formula  case  theory  remark  result
hydrogenated amorphous silicon carbide (SiC:H) with 42% H (modelled as Si40C44H60)  reaction Si-H + HBr → Si-Br + H2 of one molecule with one Si-H bond, at one 1.48 Å bond picked as typical, with the attacked Si bonded to 1 H, 1 C and 2 Si, and the leaving H to 1 Si  PBE0-D3(BJ) on r2SCAN+rVV10 geometries  the glass is a bond-switching model  theoretical gap of the cell at Γ (before the molecule comes) 4.57 eV; theoretical gap of the cell at Γ (in the product) 4.30 eV
amorphous phase of Hf2Si2O5N2  reaction Hf-N + HCl → Hf-Cl + H-N of one molecule with one Hf-N bond, one site chosen for a low TS energy: bond length 2.12 Å, Hf under attack bound to 3 O and 2 N, departing N bound to 1 Si and 2 Hf at 99° and 135° from the bond  PBE0-D3(BJ) on r2SCAN+rVV10 geometries  a learned potential made the glass  theoretical gap of the cell at Γ (before the molecule comes) 4.96 eV; theoretical gap of the cell at Γ (with the molecule beside it, before it reacts) 4.98 eV
amorphous phase of La2Si2O7  reaction La-O + H2S → La-SH + H-O of one molecule with one La-O bond, at one 2.64 Å bond selected for low transition-state and product energies, attacked La coordinated by 9 O, leaving O by 3 La, La–O–La angles of 95° and 138° to the breaking bond  r2SCAN+rVV10  a learned potential made the glass  theoretical gap of the cell at Γ (before the molecule comes) 4.59 eV; theoretical gap of the cell at Γ (with the molecule beside it, before it reacts) 4.64 eV